reaction Mo(EtCp)2* → Mo(cyclo[C(CH2CH2)CHCHCHCH])(EtCp)* + H* on Mo(110) / RPBE//rev-vdW-DF2 (remark: this method puts whole depositions too far uphill) / reaction energy (each species adsorbed separately) 0.10 eV
slab of Pca2_1 Hf0.5Zr0.5O2(001) in contact on both sides with the (001) surface of short-circuited tungsten electrodes, 8 cation planes thick, ordered alloy, bcc W strained to fit the film, abrupt single-domain model, polarization counted from cubic fluorite / r2SCAN+rVV10 (remark: this method missed its lab check; the electrode is strained by up to 5.2%; includes any change in the interface's bonding) / change in the electron barrier on polarization switching (pointing away from the electrode minus toward it) -0.20 eV / change in the electron barrier on polarization switching (pointing away from the electrode minus toward it, scaled to a thick film) -0.19 eV / effective screening length -0.015 Å
protolytic elimination of CH4 from SiH(CH3)3 + HI to form SiHI(CH3)2 in the gas phase / ωB97M-V//ωB97X-D3(BJ) / Eckart tunneling factor at the highest transition state (100 °C) 1 / Eckart tunneling factor at the highest transition state (200 °C) 1 / Eckart tunneling factor at the highest transition state (300 °C) 1 / Eckart tunneling factor at the highest transition state (400 °C) 1
methyl-functionalized amorphous SiO2 (model of SiOCH) with 2.8 Si-CH3/nm² and 1.4 OH/nm², butanoic acid adsorbed, 1.45 nm² cell, gas at 10 Pa / transition-state theory on r2SCAN+rVV10 (remark: not checked against measurements; one patch of a glass that a learned potential made; the slab may have a lower form) / log10 of the equilibrium fractional coverage by the intact molecule, ignoring reactions (250 °C) -5.2
reaction Ru(acac)* + H* → Ru* + Hacac* on Ru(10-15), Hacac: acetylacetone (enol), acac: acetylacetonate / r2SCAN+rVV10//rev-vdW-DF2 (remark: this method puts whole depositions too far uphill) / reaction energy (each species adsorbed separately) 0.60 eV
Si2N2O in Cmc21, Fe on Si's site, in its lowest form at each charge / r²SCAN (remark: the supercell may bias an open shell's anisotropy; not checked against measurements) / slope of the formation energy with tensile biaxial strain in the (001) plane (charge -2, Fermi level at the valence band top) -246 meV/% / slope of the formation energy with tensile strain under uniaxial stress along [100] (charge -2, Fermi level at the valence band top) -139 meV/%
W2C in P-31m, Al diffusing interstitially / PBEsol on r2SCAN geometries (remark: not checked against measurements) / migration barrier (within the (001) plane) 1.09 eV / migration barrier (in all three dimensions) 2.43 eV / solution energy at the highest saddle (against bulk Al) 5.72 eV
gas-phase dissociative electron attachment e⁻ + 1-C4F8 → C2F5⁻ + C2F3, parent molecule: octafluoro-1-butene / ωB97M-V//ωB97X-D3(BJ) (remark: not checked against measurements) / thermochemical threshold energy at 0 K 2.69 eV
amorphous Al2O3 with 7.2 OH per 100 Å² of surface, reaction Hf(MeCp)2Me2 → Hf(MeCp)2Me* + Me* (Hf(MeCp)2Me2 = dimethylbis(methylcyclopentadienyl)hafnium), 2.22 nm² cell / ωB97M-V//r2SCAN+rVV10 (remark: r2SCAN+rVV10 missed its lab check on barriers; a lower path may exist; includes a surface proton's move; one patch of a glass that a learned potential made; the slab has a lower form) / activation barrier (from the adsorbed state) 0.98 eV
RP Ca3Zr2O7, stress-free, space group Cmc21, the ideal Ruddlesden-Popper cell's axes a ≤ b / PBEsol (remark: the same calculation in r2SCAN+rVV10 missed its lab check) / soft-mode frequency along a 188 cm-1 / soft-mode frequency along b 188 cm-1 / soft-mode frequency along c 92 cm-1 / soft-mode share of the ionic permittivity along a 0.14 / soft-mode share of the ionic permittivity along b 0.14 / soft-mode share of the ionic permittivity along c 0.17
first transition state in the aqueous cleavage of the Si-Si bond of Si(OH)3-SiH2OH (a cluster model of silicon) by water, 3 further explicit waters, in pure water, associative path; at this point: Si-O forms and 2 H transfers / ωB97M-V/SMD//B3LYP-D4 / Si-Si Wiberg bond order (bond to the leaving group) 0.83 / intrinsic atomic orbital charge on the central Si 1.52 e / intrinsic atomic orbital charge on the leaving Si 0.68 e / Si-O Wiberg bond order (forming bond) 0.47
Ce-doped polar orthorhombic HfO2 (Pca2₁) with Ce on 6.25% of cation sites, (111) film at +3% biaxial strain, one quasi-random Hf30Ce2O64 cell, single domain, axis 1 the long one and 3 along the polarization as counted from fluorite / r²SCAN (remark: not checked against measurements) / piezoelectric constant e31 -5.47 C/m² / piezoelectric constant e32 -3.00 C/m² / piezoelectric constant e15 -0.84 C/m² / piezoelectric constant e24 0.58 C/m²
rhombohedral perovskite LaAlO3, Ti(i) defect / r²SCAN (remark: this charge state isn't settled) / distance from the Ti atom to its nearest neighbour, O (charge +2) 1.91 Å
CHNC(CH3)NC/Co(0001) adsorption system / optB88-vdW//rev-vdW-DF2 (remark: the same calculation in rev-vdW-DF2 missed its lab check; some starts fell apart, so it may be short-lived) / formation energy (against CH4(g), NH3(g) and H2(g)) 5.16 eV
gas-phase ion-pair formation e⁻ + HfMeF → HfMe⁺ + F⁻ + e⁻ / PBE0-D3(BJ)//ωB97X-D3(BJ) (remark: not checked against measurements; the spin-orbit correction may lower a closed shell slightly too much) / thermochemical threshold energy at 0 K 9.80 eV
H2S adsorbed on hydroxylated m-ZrO2(-111), 4.5 bridging OH nm⁻², coverage 0.75 per nm², intact / HSE06-D3//r2SCAN+rVV10 (remark: not checked against measurements; at best metastable, as a reacted form is lower in r2SCAN+rVV10) / adsorption energy (negative if bound) -0.79 eV
process e⁻ + FeCl2(CO)2 → FeCl2(CO)⁻ + CO (DEA, gas phase) / B2GP-PLYP-D3(BJ)//ωB97X-D3(BJ) (remark: not checked against measurements; spin-contaminated) / thermochemical threshold energy at 0 K -1.45 eV
oxygen vacancy near the a-HfO2/a-SiO2 interface, 0.3 Å into the amorphous HfO2 from interface 1, total charge +2, reaction: H in the O vacancy + H on a nearby anion → the vacancy + H2 / r2SCAN + transition-state theory with a kT/h prefactor (remark: one path at one site in one model; may include a change elsewhere in the stack; not checked against measurements) / log10 of the zero-point-corrected forward rate per second (at 125 °C) -11.0 / log10 of the zero-point-corrected forward rate per second (at 400 °C) -1.0 / log10 of the zero-point-corrected reverse rate per second (at 125 °C) -8.2 / log10 of the zero-point-corrected reverse rate per second (at 400 °C) 0.6
monoclinic HfO2, Sc(Hf) defect, charge -1 / r²SCAN / Bader charge of Hf (one atom 3.6 Å from the defect's centre) 2.64 e / Bader charge of O (one atom 3.6 Å from the defect's centre) -1.29 e
dissociation of adsorbed RuCl3 into RuCl2* and Cl* on Al-terminated RuAl(100) / harmonic transition-state theory on optB88-vdW//rev-vdW-DF2 (remark: the same calculation in rev-vdW-DF2 missed its lab check on barriers; a bond is so stretched that an adsorbate may be little more than its pieces) / log10 of the forward rate constant in s⁻¹ (200 °C) 12.3 / log10 of the forward rate constant in s⁻¹ (300 °C) 12.3 / log10 of the forward rate constant in s⁻¹ (400 °C) 12.3
InGaZnO4 in P2/m, Zn(Ga)-H(i) associate, Ga and Zn ordered in rows, charge 0, atom: Zn with 5 O at 1.94 to 2.17 Å, part of the defect / r²SCAN / Bader charge of Zn (ground state) 1.33 e / change in the Bader charge of Zn (from the perfect crystal) 0.00 e
WSi2 in I4/mmm, Co(Si) defect / PBEsol / local magnetic moment of the Co defect atom along the cell's 1.18 μB
hydroxylated anatase TiO2 (001) slab, 4.7 terminal OH per nm², 4.7 OH per nm² replaced by Br, removal of one surface atom as TiBr4(g), 1.28 nm² cell / RPBE//r2SCAN+rVV10 (remark: not checked against measurements; an upper bound) / removal energy (at the easiest site found, with any ligands taken from the surface) 3.16 eV
dissociative electron attachment to gas-phase SiF(NH2)3 yielding F⁻ and Si(NH2)3 / B2GP-PLYP-D3(BJ)//ωB97X-D3(BJ) (remark: not checked against measurements) / thermochemical threshold energy at 0 K 3.64 eV
Nb/N co-substituted polar orthorhombic Hf0.5Zr0.5O2, Nb at 12.5% of the cation sublattice and N at 6.25% of the anion sublattice, stress-free, one quasi-random Hf14Zr14Nb4O60N4 cell, uniform polarization reversal with oxygen crossing the cation planes, through Pbcm / LDA (remark: not checked against measurements) / switching barrier 133.3 meV per formula unit / energy of the reversed state relative to the start, with the dopants left in place 5.5 meV per formula unit / spontaneous polarization (half the charge switched along c) 66.1 μC/cm²
IrAl in Pm-3m, suspended (100)-oriented film, 1.05 nm in thickness,, 7 atomic layers, both faces Al-terminated / r²SCAN (remark: not checked against measurements; magnetic here, unlike the bulk, perhaps spuriously) / excess energy over the bulk crystal (0 K, surplus atoms referred to Al metal) 0.262 eV/atom / excess energy per nominal surface area (0 K, surplus atoms referred to Al metal) 1.64 J/m²
amorphous In-Ga-Zn oxide (In:Ga:Zn = 1:2:1), O atom (bonded to 1 In and 2 Ga; 2.69 Å from the defect) at interstitial H (charge -1; as a hydroxyl; nearest metals Ga at 2.3 Å, Zn at 2.3 Å, In at 2.6 Å, Ga at 2.8 Å and Ga at 3.0 Å) / LAK on r2SCAN geometries (remark: such values missed their lab check; a learned potential made the glass; it may ionize in a larger cell; metals trap two of the electrons, and in HSE06 such forms are almost never as stable as charge +1) / quadrupole coupling C_Q of ¹⁷O 3.90 MHz
reaction Rh(EtCp)* + O* → Rh(cyclo[C(CHCH3)CHCHCHCH])* + OH* on Rh(211) / optB88-vdW//rev-vdW-DF2 (remark: this method puts whole depositions too far uphill) / reaction energy (each species adsorbed separately) -0.40 eV
pre-reaction complex for the gas-phase abstraction reaction AlH(CH3)2 + OH → AlH(CH2)(CH3) + H2O, doublet / PBE0-D3(BJ)//ωB97X-D3(BJ) (remark: not checked against measurements) / enthalpy at 298 K relative to the separated reactants -218.4 kJ/mol
gaseous IrCp(SMe2), name: (cyclopentadienyl)(dimethyl sulfide)iridium / PBE0-D3(BJ)//ωB97X-D3(BJ) (remark: not checked against measurements) / anion vertical detachment energy 0.82 eV
bare (100) face of TiN, reaction RuO4 → RuO3* + O* at a full inhibitor layer of benzotriazole (bound by benzotriazole → C6H4N3* + ½ H2; 5.0 per nm²), 1.78 nm² cell, gas at 10 Pa / transition-state theory on rev-vdW-DF2//r2SCAN+rVV10 (remark: not checked against measurements; from a constrained structure, not a true saddle; the adsorbed precursor is ionized, so this holds only at about one per cell; the top may be a constrained point on the way into the layer; with estimated vibrations) / log10 of the rate constant of the reaction from the adsorbed state in s⁻¹ (250 °C) -18.5
the gas-phase dissociation GeMe3(O2CH) → GeMe3 + O2CH / B2GP-PLYP-D3(BJ)//ωB97X-D3(BJ) (remark: not checked against measurements) / bond dissociation energy at 0 K 4.75 eV